PBE gives rutile TiO2 (P42/mnm) a lattice constant a of 4.647 Å, a lattice constant c of 2.968 Å, a density of 4.139 g/cm³, a mean distance to the nearest neighbour of 1.960 Å and a shortest distance from Ti to another atom of 1.960 Å. As measured, TiO2 (P42/mnm) has a = 4.584, c = 2.953 Å (rutile) and a density of 4260 kg/m³ (rutile, 298 K).
HSE06@PBE predicts that B1 OZn has a calculated band gap of 2.7 eV. In experiments on OZn (P63mc), the band gap is 3.3 eV (298 K).